- Al3Lu (Pm-3m), Al-Lu divacancy: r²SCAN + transition-state theory with r²SCAN vibrations (remark: this method missed its lab check on diffusion in compounds; a lower path may exist) log10 Dd (Dd in cm²/s, diffusivity of the defect itself, T = 300 °C) -19.1
- Au vacancy on Al/Au-terminated fluorite AuAl2(110), ideal bulk-truncated surface: RPBE + transition-state theory with r²SCAN vibrations (remark: the same calculation in r2SCAN missed its lab check on pure metals' adatoms; its lowest form is Al vacancy plus Al on Au's site; a lower path may exist; may depend on the cell's size; this ideal face wouldn't be stable in equilibrium) log10 of the surface-defect hopping diffusivity in cm²/s at 300 °C, transverse to [-110] -12.1, log10 of the surface diffusion coefficient for mass transport times layer thickness, δD_s in cm³/s, at 100 °C across [-110] for the stoichiometric crystal -37.8, log10 of the surface diffusion coefficient for mass transport times layer thickness, δD_s in cm³/s, at 300 °C across [-110] for the stoichiometric crystal -27.1, log10 of the surface diffusion coefficient for mass transport times layer thickness, δD_s in cm³/s, at 400 °C across [-110] for the stoichiometric crystal -24.2